Fm-3m NaI(100) covered by I4/mcm TiSb<sub>2</sub>(110), fit 2
functional: r2SCAN+rVV10
closest atomic contact across the interface: 3.55 Å
dipole-induced potential shift at the interface: 0.0363 eV